Computed values

Compound, Case, Functional, Remark, Result
gaseous Ni(MeCp)2, name: bis(methylcyclopentadienyl)nickel, PBE0-D3(BJ)//ωB97X-D3(BJ), not checked against measurements; the double hybrid and the other functionals disagree, anion vertical detachment energy 1.29 eV
near-interface oxygen vacancy in a-HfO2/a-InGaZn4O7, "5.1 Å deep in the a-InGaZn4O7 layer measured from interface 2, bonded to 2 Ga and 2 Zn", r2SCAN, one site in one model; a metastable level in HSE06; the glass itself may hold the carrier; the defect moves or rebonds away from this site; the same calculation in HSE06 missed its lab check, "ε(+1/0) − E_VBM, a-InGaZn4O7 0.77 eV"
gas-phase reaction BiH2(OEt) → BiH3 + MeCHO, -, r²SCAN-D4//PBE0-D3(BJ), not checked against measurements, single-step barrier height in enthalpy at 298 K 187.1 kJ mol⁻¹
"ZrO2:Y (tetragonal P42/nmc, 12.5 cat.% Y, compensating V_O at 3.12% of O sites, dopants sequentially filling adjacent cation planes ⊥ polar-phase c axis)", Zr28Y4O62 cell at its equilibrium lattice parameters, HSE06 on r²SCAN+rVV10 geometries, not checked against measurements, computed energy gap (counting any defect levels) 5.60 eV
HF + Zn(OH)(OIn(OH)2(H2O))(H2O)2 → In(OH)3(H2O) + ZnF(OH)(H2O)2 in aqueous solution, "1 M undissociated species in pure water, implicit solvent only", PBE0-D3(BJ)/SMD//B3LYP-D4, checked against only a few measurements; the continuum hydrates HF too weakly, Gibbs free energy of reaction at 25 °C 12.3 kJ mol⁻¹
the reaction MoBr4* + H* → MoBr3* + HBr* on Si-terminated tetragonal MoSi2(112), -, rev-vdW-DF2, this method puts whole depositions too far uphill, ΔE of reaction with adsorbates at infinite separation -0.25 eV
AlH* → Al* + H* on W(110), -, r²SCAN+rVV10//rev-vdW-DF2, this method puts whole depositions too far uphill, ΔE of reaction with adsorbates at infinite separation -0.43 eV
O vacancy defect near the interface of an amorphous Al2O3 film with a β-Ga2O3(-201) substrate, "0.8 Å into the β-Ga2O3 from interface 2, at a site bonded to 3 Ga, Fermi level at the VBM of β-Ga2O3, against O2 molecules", HISS, one site in one model; not checked against measurements, E^f (q = +1) 1.41 eV; E^f (q = 0) 4.87 eV
H-passivated Si(100)-2×1 with each dimer atom bonded to one H, "reaction RuCpEt(CO)2 → Ru(C5H5)Et(CO)* + CO (RuCpEt(CO)2 = dicarbonyl(cyclopentadienyl)(ethyl)ruthenium), 1.18 nm² supercell", r²SCAN+rVV10, not checked against measurements, "reaction energy with the products still adsorbed, referenced to the separated reactants 0.28 eV; overall reaction energy, separated reactants to separated products 0.43 eV; reaction energy for desorption of the gaseous product 0.14 eV"
an O vacancy near the interface of amorphous HfO2 on amorphous In2O3, "6.5 Å into the amorphous In2O3 from interface 2, total charge 0, reaction: the O vacancy + H2 → 2 H on its cations", r²SCAN + harmonic transition-state theory, one path at one site in one model; only H's modes are counted; no tunnelling; not checked against measurements, "kf,H/kf,D at 125 °C 4.2; kf,H/kf,D at 400 °C 2.7; hydrogen-to-deuterium isotope effect on the backward reaction rate at 125 °C 2.5; hydrogen-to-deuterium isotope effect on the backward reaction rate at 400 °C 1.8"
gas-phase reaction ZnCl(dmae) → ZnCl + dmae, dmae: 2-dimethylaminoethoxo, a collision-limit estimate on PBE0-D3(BJ), not checked against measurements, upper bound on log10(k∞/s⁻¹) at 200 °C -22.9; upper bound on log10(k∞/s⁻¹) at 300 °C -15.5; upper bound on log10(k∞/s⁻¹) at 400 °C -10.4
S-site-doped 2H-MoS2 (P63/mmc) with an atomic ratio As/(S + As) of 1% (3.7×10²⁰ cm⁻³), "non-SOC calculation, bulk layered phase, ordered array of charge-neutral dopants, undoped lattice constants from r2SCAN+rVV10", r²SCAN on r²SCAN+rVV10 geometries, the same calculation in HSE06 missed its lab check, computed ΔEg on doping (host-like band edges) -0.029 eV
splitting of a free FeF2(CO)3 molecule into neutral FeF(CO)3 and F fragments, -, B2GP-PLYP-D3(BJ)//ωB97X-D3(BJ), not checked against measurements; a ground state's spin is unsure; spin-contaminated, 0 K bond dissociation energy 3.94 eV
CH2CHI adsorbed on Cu(111), -, RPBE//rev-vdW-DF2, the same calculation in rev-vdW-DF2 missed its lab check, "adsorption energy ΔE_ads (exothermic negative) 0.26 eV; ΔEf (vs. CH4(g), HI(g), H2(g)) 3.30 eV"
a free-standing (001) film of 6 cation layers cut from polar orthorhombic (Pca21) Hf0.5Zr0.5O2, "polar axis c, Hf and Zr in alternate planes, 1×2 cell, with 1 × (O²⁻ added on the positive face and O²⁻ taken off on the negative face) per 53 Å² cell", HSE06 on r²SCAN+rVV10 geometries, not checked against measurements; it may have no barrier to the lower form; only metastable, surface formation energy (mean of both faces) 1.78 J/m2; E_rel (reference: bulk monoclinic P21/c) 557.4 meV per cation; vacuum level on the side the polarization points toward minus that on the opposite side -0.61 eV
atomic I adsorbed on Si-terminated C54-TiSi2(111) precovered with 17.6 Ti per nm², 1.36 nm² cell, rev-vdW-DF2, this method missed its lab check on clean surfaces; the program warned about an electronic state, adsorption energy ΔE_ads (exothermic negative) -4.10 eV; adsorption energy penalty vs. the clean surface (positive = weaker binding) -1.64 eV